Pca2_1 HfO2:(Al,Ce) with 12.5% Al and 6.25% Ce on the cation sublattice and 3.12% charge-compensating V_O on the O sublattice, no applied stress, one quasirandom Hf26Al4Ce2O62 supercell, single-domain homogeneous reversal by way of the T phase (P4_2/nmc) / r2SCAN+rVV10 (remark: not checked against measurements; the tetragonal structure is distorted; the reversed state isn't stable) / energy barrier to the tetragonal phase: 22.3 meV per formula unit
Pca21-phase ZrO2 with tin on 3.12% of its cation sites and charge-uncompensated vacancies on 3.12% of its O sites, no applied stress, one quasirandom Zr31SnO62 supercell, single-domain homogeneous reversal by way of the T phase (P4_2/nmc) / HSE06 on r2SCAN+rVV10 geometries (remark: not checked against measurements; the reversed state isn't stable) / energy barrier to the tetragonal phase: 24.0 meV per formula unit
polar orthorhombic (Pca21) ZrO2 with Al on 6.25% of the cation sites and compensating vacancies on 1.56% of the O sites, (111) film at 0% biaxial strain, one quasi-random Zr30Al2O63 cell, uniform polarization reversal through the tetragonal structure / HSE06 on r2SCAN+rVV10 geometries (remark: not checked against measurements; the reversed state isn't stable) / energy barrier to the tetragonal phase: 12.0 meV per formula unit